| formula | case | theory | remark | peak cross-section of the O K-edge absorption (1st of 2 peaks) [Mb] | peak cross-section of the O K-edge absorption (2nd of 2 peaks) [Mb] |
|---|---|---|---|---|---|
| amorphous oxide with a metal composition of In:Ga:Zn = 1:3:2 | O atom (neighbours Ga at 1.84 Å (which has 4 O), Ga at 1.86 Å (5 O), In at 2.22 Å (6 O)), melt-quench model no. 8, without defects, 1 eV smearing, energy calibration from the experimental ZnO peak position | r2SCAN with a full core hole | not checked against measurements; a learned potential made the glass | 1.22 | 0.80 |